TiN(111) with a complete NH monolayer at the would-be N positions, surface Ti atom (bonded to 3 N, and to F of the adsorbate; 0.7 Å above the adsorbate-free surface's top heavy atom) beside adsorbed atomic F, surface concentration Γ = 1.08 nm⁻²; PBEsol ΔSCF on r2SCAN+rVV10 geometries (remark: its lab check passed, but had no case like this; an idealized termination; its calibration, in a metal, may not carry over; a bond of the surface opens); core-level Ti 2p3/2 binding energy (from the Fermi level, calibrated to one measured line) 455.69 eV
bare C54-TiSi2(001), surface Ti atom (bonded to 8 Si, and to Cl and W of the adsorbate; level with the adsorbate-free surface's top heavy atom; one of 2 alike) beside intact adsorbed WCl5, coverage 0.64 per nm²; r2SCAN ΔSCF on r2SCAN+rVV10 geometries (remark: its lab check passed, but had no case like this; the thin slab distorts; the surface is metastable, as it has a lower form; its calibration, in a metal, may not carry over; at best metastable, as a reacted form is lower); core-level Ti 2p3/2 binding energy (from the Fermi level, calibrated to one measured line) 453.76 eV
a-SiO2 between two Mo(110) contacts (1.8 extra O/nm²), added Ti atom (bonded to 3 O at 1.88 to 2.04 Å and 2 Mo at 2.59 to 3.51 Å; 2.5 Å into the amorphous SiO2 from the electrode's outer plane) at Ti on Si's site (2.5 Å into the amorphous SiO2 from the electrode's outer plane) in a stack; r2SCAN ΔSCF (remark: atoms' shifts narrowly missed their lab check; one small model of the interface; the stack has a lower, rebuilt form; includes a wider rearrangement of the stack; a final state screened by an electron from the metal, up to 1 eV under the poorly screened one; the oxide's binding energies are probably too high); core-level Ti 2p3/2 binding energy (from the Fermi level, calibrated to one measured line) 455.41 eV
bare Ir(111), Ti atom (bonded to 4 O) of intact adsorbed Ti(OiPr)4, coverage 0.63 per nm²; r2SCAN ΔSCF on r2SCAN+rVV10 geometries (remark: its lab check passed, but had no case like this; its calibration, in a metal, may not carry over; less sure for a transition metal in a compound); core-level Ti 2p3/2 binding energy (from the Fermi level, calibrated to one measured line) 456.15 eV
hydroxylated anatase TiO2(001), with 4.7 terminal OH per nm², Ti atom (in C6H15O3Ti; bonded to 3 O, and to 2 O of the surface) of the adsorbed product of the step O-H* + Ti(OEt)4 → O-Ti(OEt)3* + EtOH, coverage 0.78 per nm²; r2SCAN ΔSCF on r2SCAN+rVV10 geometries (remark: its lab check passed, but had no case like this; the real surface's full reconstruction is left out; its calibration, in a metal, may not carry over; the product may have lower forms; less sure for a transition metal in a compound); core-level Ti 2p3/2 binding energy (from the vacuum level of the adsorbate-free surface, calibrated to one measured line) 462.92 eV
AlN(10-10), with one NH2 on each top Al and one H on each top N, Ti atom (in Cl3Ti; bonded to 3 Cl, and to 2 N of the surface) of the adsorbed product of the step N-H* + TiCl4 → N-TiCl3* + HCl, coverage 1.08 per nm²; r2SCAN ΔSCF on r2SCAN+rVV10 geometries (remark: its lab check passed, but had no case like this; its calibration, in a metal, may not carry over; the product may have lower forms; less sure for a transition metal in a compound); core-level Ti 2p3/2 binding energy (from the vacuum level of the adsorbate-free surface, calibrated to one measured line) 459.77 eV
bare Ti(0001), surface Ti atom (bonded to 2 H and 9 Ti, and to 2 C of the adsorbate; 0.5 Å above the adsorbate-free surface's top heavy atom) beside reacted SiMe3(NHSiMe3) (split into C6H12NSi2 (on Ti) and 7 × H (on Ti)), coverage 0.84 per nm²; r2SCAN ΔSCF on r2SCAN+rVV10 geometries (remark: its lab check passed, but had no case like this; other products may be lower); core-level Ti 2p3/2 binding energy (from the Fermi level, calibrated to one measured line) 454.06 eV; core-level Ti 2p3/2 binding-energy shift (relative to the substrate's own line) 0.34 eV; initial-state part of the Ti 2p3/2 shift (relative to the substrate's own line) 0.30 eV; final-state (screening) part of the Ti 2p3/2 shift (relative to the substrate's own line) 0.04 eV
OH-terminated β-Ga2O3(010) with 5.8 terminal and 5.8 bridging hydroxyls per nm², Ti atom (in C9H21O3Ti; bonded to 3 O, and to 3 O of the surface) of the adsorbed product of the step O-H* + Ti(OiPr)4 → O-Ti(OiPr)3* + iPrOH, surface concentration Γ = 0.73 nm⁻²; r2SCAN ΔSCF on r2SCAN+rVV10 geometries (remark: its lab check passed, but had no case like this; its calibration, in a metal, may not carry over; the product may have lower forms; less sure for a transition metal in a compound); core-level Ti 2p3/2 binding energy (from the vacuum level of the adsorbate-free surface, calibrated to one measured line) 462.95 eV
amorphous HfO2 film with TiN(001) top and bottom electrodes, Ti atom (bonded to 5 N at 2.00 to 2.16 Å and 1 F at 2.17 Å; bonded to the added F; in the electrode's outer plane) at F on O's site (2.0 Å into the amorphous HfO2 from the electrode's outer plane) in a stack; LAK ΔSCF on r2SCAN geometries (remark: atoms' shifts narrowly missed their lab check; one small model of the interface; the stack has a lower, rebuilt form); core-level Ti 2p3/2 binding energy (from the Fermi level, calibrated to one measured line) 454.98 eV; core-level Ti 2p binding-energy shift (relative to the mean line inside the electrode without the defect) -0.07 eV
clean MgO(100), Ti atom (bonded to 4 O, and to O of the surface) of intact adsorbed Ti(OiPr)4, surface concentration Γ = 0.57 nm⁻²; PBEsol ΔSCF on r2SCAN+rVV10 geometries (remark: its lab check passed, but had no case like this; its calibration, in a metal, may not carry over; less sure, as electrons probably drifted into a level that the hole pulls down; less sure for a transition metal in a compound); core-level Ti 2p3/2 binding energy (from the vacuum level of the adsorbate-free surface, calibrated to one measured line) 461.43 eV
hydroxylated α-Al2O3(0001), with 15.3 bridging OH per nm², Ti atom (bonded to 4 O, and to O of the surface) of intact adsorbed Ti(OEt)4, coverage 0.73 per nm²; PBEsol ΔSCF on r2SCAN+rVV10 geometries (remark: its lab check passed, but had no case like this; its calibration, in a metal, may not carry over; less sure, as electrons probably drifted into a level that the hole pulls down; less sure for a transition metal in a compound); core-level Ti 2p3/2 binding energy (from the vacuum level of the adsorbate-free surface, calibrated to one measured line) 461.75 eV